Simulation summary

According to r2SCAN with half a core hole, an O atom (neighbours Ga at 1.83 Å (which has 4 O), Ga at 1.99 Å (5 O), Ga at 2.09 Å (5 O), Ga at 2.09 Å (5 O)) in am-Ga2O3 (quenched, defect-free, sample ID 3, 1 eV broadening applied, energy calibrant: measured ZnO peak) (remark: such values missed their lab check; a learned potential made the glass) has an O K-edge absorption onset at a cross section of 0.25 Mb of 533.32 eV, an O K-edge XAS centroid (528–548 eV) of 539.58 eV, a 1st peak energy in O K-XANES (of 2 peaks) of 535.0 eV and an O K-edge XAS peak position (peak 2 of 2) of 538.5 eV.

According to r2SCAN with half a core hole, an O atom (neighbours Ga at 1.88 Å (which has 4 O), Zn at 1.94 Å (4 O), Zn at 2.14 Å (4 O), Zn at 2.20 Å (4 O)) in amorphous InGaZnO_x (In/Ga/Zn molar ratio 2/1/1) (quenched, defect-free, sample ID 4, 1 eV broadening applied, energy calibrant: measured ZnO peak) (remark: such values missed their lab check; a learned potential made the glass) has an O K-edge absorption onset at a cross section of 0.25 Mb of 532.04 eV, an O K-edge XAS centroid (528–548 eV) of 538.81 eV, a 1st peak energy in O K-XANES (of 5 peaks) of 534.8 eV, an O K-edge XAS peak position (peak 2 of 5) of 536.6 eV, an O K-edge absorption peak energy (3rd of 5 peaks) of 538.7 eV and an O K-edge XANES peak energy (peak 4 of 5) of 542.8 eV.

According to r2SCAN with a full core hole, an O atom (neighbours In at 2.02 Å (which has 5 O), In at 2.06 Å (6 O), In at 2.09 Å (6 O)) in amorphous In-Ga-Zn oxide (In:Ga:Zn = 3:1:1) (defect-free, quenched sample 4, 1 eV broadening, energy scale calibrated to ZnO's measured peak) (remark: such values missed their lab check; a learned potential made the glass) has an O K-edge absorption onset at a cross section of 0.25 Mb of 531.31 eV, an O K-edge XAS centroid (528–548 eV) of 538.87 eV, a 1st peak energy in O K-XANES (of 3 peaks) of 532.9 eV, an O K-edge XAS peak position (peak 2 of 3) of 540.3 eV and an O K-edge absorption peak energy (3rd of 3 peaks) of 543.2 eV.

At the r2SCAN with half a core hole level, an O atom (neighbours Zn at 1.88 Å (which has 4 O), Zn at 1.90 Å (4 O), In at 2.00 Å (5 O)) in amorphous InGaZnO4 (defect-free, quenched sample 7, 1 eV broadening, energy scale calibrated to ZnO's measured peak) (remark: such values missed their lab check; a learned potential made the glass) shows an O K-edge absorption onset at a cross section of 0.25 Mb of 531.43 eV, an O K-edge XAS centroid (528–548 eV) of 538.99 eV, a 1st peak energy in O K-XANES (of 4 peaks) of 536.6 eV, an O K-edge XAS peak position (peak 2 of 4) of 539.1 eV, an O K-edge absorption peak energy (3rd of 4 peaks) of 543.2 eV and an O K-edge XANES peak energy (peak 4 of 4) of 546.6 eV.

At the r2SCAN with a full core hole level, an O atom (neighbours Zn at 1.90 Å (which has 5 O), In at 2.02 Å (5 O), In at 2.14 Å (6 O)) in amorphous InGaZnO_x (In/Ga/Zn molar ratio 5/1/3) (quenched, defect-free, sample ID 4, 1 eV broadening applied, energy calibrant: measured ZnO peak) (remark: such values missed their lab check; a learned potential made the glass) shows an O K-edge absorption onset at a cross section of 0.25 Mb of 530.99 eV, an O K-edge XAS centroid (528–548 eV) of 538.69 eV, a 1st peak energy in O K-XANES (of 4 peaks) of 532.3 eV, an O K-edge XAS peak position (peak 2 of 4) of 534.3 eV, an O K-edge absorption peak energy (3rd of 4 peaks) of 537.0 eV and an O K-edge XANES peak energy (peak 4 of 4) of 545.1 eV.

At the LAK with a full core hole on r2SCAN geometries level, an O atom (neighbours Ga at 1.90 Å (which has 3 O), Ga at 1.91 Å (4 O), Zn at 2.17 Å (5 O), In at 2.19 Å (5 O); 2.96 Å from the defect) at an O vacancy (charge 0; the missing O was bonded to 1 In and 2 Ga; nearest metals Ga at 1.5 Å, Ga at 1.6 Å, In at 2.7 Å, Zn at 3.3 Å and In at 3.5 Å) in amorphous In-Ga-Zn oxide (In:Ga:Zn = 1:3:2) (1 eV broadening, energy scale calibrated to ZnO's measured peak) (remark: such values missed their lab check; a learned potential made the glass) shows an O K-edge absorption onset at a cross section of 0.25 Mb of 532.47 eV, an O K-edge XAS centroid (528–548 eV) of 538.75 eV, a 1st peak energy in O K-XANES (of 2 peaks) of 537.5 eV and an O K-edge XAS peak position (peak 2 of 2) of 545.5 eV.

According to r2SCAN with a full core hole, an O atom (of a hydroxyl; neighbours Zn at 2.04 Å (which has 5 O), Zn at 2.09 Å (4 O), In at 2.15 Å (6 O); H at 1.028 Å; 1.03 Å from the defect) at interstitial H (charge +1; as a hydroxyl; nearest metals Zn at 2.5 Å, Zn at 2.7 Å, In at 2.7 Å, Zn at 2.7 Å and Ga at 2.8 Å) in amorphous InGaZnO_x (In/Ga/Zn molar ratio 1/3/6) (1 eV broadening, energies calibrated against the measured ZnO peak) (remark: such values missed their lab check; a learned potential made the glass; includes a lasting rearrangement of the glass) has an O K-edge absorption onset at a cross section of 0.25 Mb of 533.11 eV, an O K-edge XAS centroid (528–548 eV) of 539.71 eV and an E_peak of the O K-edge absorption (single peak) of 539.5 eV.

According to r2SCAN with a full core hole, an O atom (neighbours Ga at 1.85 Å (which has 4 O), Ga at 1.87 Å (4 O), In at 2.14 Å (5 O)) in amorphous InGaZnO_x (In/Ga/Zn molar ratio 1/2/1) (quenched, defect-free, sample ID 1, 1 eV broadening applied, energy calibrant: measured ZnO peak) (remark: such values missed their lab check; a learned potential made the glass) has an O K-edge absorption onset at a cross section of 0.25 Mb of 532.73 eV, an O K-edge XAS centroid (528–548 eV) of 538.33 eV and an E_peak of the O K-edge absorption (single peak) of 535.8 eV.

At the r2SCAN with half a core hole level, an O atom (neighbours Ga at 1.82 Å (which has 4 O), Ga at 1.93 Å (5 O), In at 2.20 Å (5 O)) in amorphous In-Ga oxide (In:Ga = 1:1) (defect-free, quenched sample 2, 1 eV broadening, energy scale calibrated to ZnO's measured peak) (remark: such values missed their lab check; a learned potential made the glass) shows an O K-edge absorption onset at a cross section of 0.25 Mb of 532.41 eV, an O K-edge XAS centroid (528–548 eV) of 539.20 eV, a 1st peak energy in O K-XANES (of 4 peaks) of 535.2 eV, an O K-edge XAS peak position (peak 2 of 4) of 539.8 eV, an O K-edge absorption peak energy (3rd of 4 peaks) of 541.4 eV and an O K-edge XANES peak energy (peak 4 of 4) of 545.2 eV.

At the LAK with a full core hole on r2SCAN geometries level, an O atom (neighbours Ga at 1.88 Å (which has 5 O), Ga at 1.94 Å (5 O), Zn at 2.13 Å (6 O), In at 2.49 Å (6 O)) in amorphous InGaZnO_x (In/Ga/Zn molar ratio 4/1/1) (quenched, defect-free, sample ID 2, 1 eV broadening applied, energy calibrant: measured ZnO peak) (remark: such values missed their lab check; a learned potential made the glass) shows an O K-edge absorption onset at a cross section of 0.25 Mb of 532.42 eV, an O K-edge XAS centroid (528–548 eV) of 538.58 eV, a 1st peak energy in O K-XANES (of 3 peaks) of 534.7 eV, an O K-edge XAS peak position (peak 2 of 3) of 539.0 eV and an O K-edge absorption peak energy (3rd of 3 peaks) of 544.6 eV.

At the LAK with a full core hole on r2SCAN geometries level, an O atom (of a hydroxyl; neighbours Zn at 2.09 Å (which has 4 O), In at 2.19 Å (6 O), In at 2.20 Å (6 O); H at 0.998 Å; 1.0 Å from the defect) at interstitial H (charge +1; as a hydroxyl; nearest metals In at 2.6 Å, Zn at 2.7 Å, In at 2.7 Å, In at 2.7 Å and In at 2.8 Å) in amorphous InGaZnO_x (In/Ga/Zn molar ratio 2/1/2) (1 eV broadening, energies calibrated against the measured ZnO peak) (remark: such values missed their lab check; a learned potential made the glass) shows an O K-edge absorption onset at a cross section of 0.25 Mb of 533.31 eV, an O K-edge XAS centroid (528–548 eV) of 539.50 eV, a 1st peak energy in O K-XANES (of 2 peaks) of 535.4 eV and an O K-edge XAS peak position (peak 2 of 2) of 539.3 eV.

According to r2SCAN with a full core hole, an O atom (of a hydroxyl; neighbours In at 2.07 Å (which has 6 O), In at 2.26 Å (6 O); H at 0.984 Å; 0.98 Å from the defect) at interstitial H (charge +1; as a hydroxyl; nearest metals Ga at 2.4 Å, In at 2.6 Å, In at 2.9 Å, In at 3.1 Å and In at 3.3 Å) in amorphous InGaZnO_x (In/Ga/Zn molar ratio 10/1/1) (1 eV broadening, energies calibrated against the measured ZnO peak) (remark: such values missed their lab check; a learned potential made the glass; includes a lasting rearrangement of the glass) has an O K-edge absorption onset at a cross section of 0.25 Mb of 532.79 eV, an O K-edge XAS centroid (528–548 eV) of 539.35 eV, a 1st peak energy in O K-XANES (of 2 peaks) of 535.8 eV and an O K-edge XAS peak position (peak 2 of 2) of 539.6 eV.